{"compound": "unsupported (100) nanosheet comprising 6 cationic layers of antipolar Pbca-HfO2", "system": "Miller indices referred to a 10.0 × 5.2 × 5.0 Å cell, 1 HF adsorbed per 26 Å² surface cell on each side", "method": "PBEsol on r2SCAN+rVV10 geometries", "remark": "not checked against measurements", "surface energy γ (mean of both faces, relative to the crystal and free HF at 0 K) [J m⁻²]": 0.5, "E − E_ref (ref.: bulk monoclinic P21/c with isolated HF at 0 K) [meV per cation]": 191.0, "energy of the uncleaved crystal above the bulk monoclinic phase (space group P21/c) [meV per cation]": 42.3, "energy of adsorption on the initially bare film, per HF (negative when energetically favoured) [eV]": -2.305}
{"compound": "free-standing (010) slab of monoclinic (P21/c) ZrO2 with 12 cation layers", "system": "without adsorbed species", "method": "r2SCAN+rVV10", "remark": "not checked against measurements", "surface energy γ (mean of both faces) [J m⁻²]": 1.6, "ΔE vs. bulk monoclinic (P21/c) [meV per cation]": 226.4, "magnitude of the vacuum potential step across the slab [eV]": 0.00}
{"compound": "a free-standing (010) film of 6 cation layers cut from polar orthorhombic (Pca21) Hf0.5Zr0.5O2", "system": "polar axis c, Hf and Zr in alternate planes, with 1 × (O added as a peroxide) on each face per 27 Å² cell", "method": "PBEsol on r2SCAN+rVV10 geometries", "remark": "not checked against measurements", "surface energy γ (mean of both faces, relative to the crystal and free O2 at 0 K) [J m⁻²]": 1.9, "E − E_ref (ref.: bulk monoclinic P21/c with isolated O2 at 0 K) [meV per cation]": 569.6, "energy of the uncleaved crystal above the bulk monoclinic phase (space group P21/c) [meV per cation]": 55.2, "chemisorption energy per O from O2 as a peroxo species on the bare film (negative when favoured) [eV]": 0.094, "magnitude of the vacuum potential step across the slab [eV]": 0.09}
{"compound": "8-cation-layer α-Al2O3(0001) slab (corundum, R-3c) in vacuum", "system": "Miller indices referred to a 4.8 × 4.8 × 13.0 Å cell, 2 H2O adsorbed per 20 Å² surface cell on each side", "method": "PBEsol on r2SCAN+rVV10 geometries", "remark": "the same calculation in r2SCAN+rVV10 missed its lab check", "surface energy γ (mean of both faces, relative to the crystal and free H2O at 0 K) [J m⁻²]": -0.4, "energy of adsorption on the initially bare film, per H2O (negative when energetically favoured) [eV]": -1.345}
{"compound": "ZrAl3", "space_group": "I4/mmm", "system": "(103) surface plane, outer planes as cut: Al/Al/Zr/Al at depths of 0.0/0.4/0.8/1.2 Å, axes: 4.0 × 4.0 × 17.3 Å", "method": "optB88-vdW//rev-vdW-DF2", "remark": "not checked against measurements", "surface energy γ (at mid-range chemical potentials) [J m⁻²]": 2.0}
{"compound": "isolated SnO2(110) slab of 4 cation planes built from the α-PbO2-like Pbcn phase", "system": "pristine surface, indexed using lattice parameters 4.7, 5.7 and 5.2 Å", "method": "r2SCAN on r2SCAN+rVV10 geometries", "remark": "not checked against measurements", "surface energy γ (mean of both faces) [J m⁻²]": 1.5, "energy difference ΔE relative to the bulk tetragonal rutile (P42/mnm) phase [meV per cation]": 506.7, "ΔE_bulk of the parent crystal vs. rutile (P42/mnm) [meV per cation]": 50.4, "magnitude of the vacuum potential step across the slab [eV]": 0.01}
{"compound": "a free-standing (001) film of 6 cation layers cut from anatase (I41/amd) TiO2", "system": "2×2 cell, with 1 NH3 taken up on each face per 57 Å² cell", "method": "one-shot HSE06 on r2SCAN+rVV10 orbitals and geometries", "remark": "not checked against measurements", "surface energy γ (mean of both faces, relative to the crystal and free NH3 at 0 K) [J m⁻²]": 0.8, "energy of adsorption on the initially bare film, per NH3 (negative when energetically favoured) [eV]": -1.124}
{"compound": "isolated GeO2(001) slab of 8 cation planes built from the α-PbO2-like Pbcn phase", "system": "pristine surface, indexed using lattice parameters 4.3, 5.3 and 4.8 Å", "method": "LDA on r2SCAN+rVV10 geometries", "remark": "not checked against measurements", "surface energy γ (mean of both faces) [J m⁻²]": 1.8, "energy difference ΔE relative to the bulk tetragonal rutile (P42/mnm) phase [meV per cation]": 406.3, "ΔE_bulk of the parent crystal vs. rutile (P42/mnm) [meV per cation]": 91.3, "magnitude of the vacuum potential step across the slab [eV]": 0.00}
{"compound": "β-Ga2O3 film (C2/m phase, (001) orientation, free-standing, 6 cation layers)", "system": "-2% biaxially strained bare slab, indexed to a 12.2 × 3.0 × 5.8 Å cell", "method": "PBEsol on r2SCAN+rVV10 geometries", "remark": "not checked against measurements", "surface energy γ (mean of both faces, relative to the equally strained crystal) [J m⁻²]": 1.6, "energy relative to the bulk β (C2/m) phase without strain [meV per cation]": 320.6, "energy of the equally strained crystal that it was cut from relative to the bulk β (C2/m) phase without strain [meV per cation]": 26.2, "magnitude of the vacuum potential step across the slab [eV]": 0.00}
{"compound": "Rh", "space_group": "Fm-3m", "system": "(465) surface plane, stepped surface with (111) terraces, unreconstructed", "method": "LDA on rescaled PBEsol geometries", "remark": "not checked against measurements", "surface energy γ [J m⁻²]": 2.9}
{"compound": "substrate-free film of 7 cation planes cut parallel to (110) from a halite-type ZnO crystal (Fm-3m)", "system": "without adsorbed species", "method": "LDA on r2SCAN+rVV10 geometries", "remark": "not checked against measurements; it may have no barrier to the lower form; only metastable", "surface energy γ (mean of both faces) [J m⁻²]": 1.8, "energy relative to bulk wurtzite (P63mc) [meV per cation]": 638.0, "magnitude of the vacuum potential step across the slab [eV]": 0.00}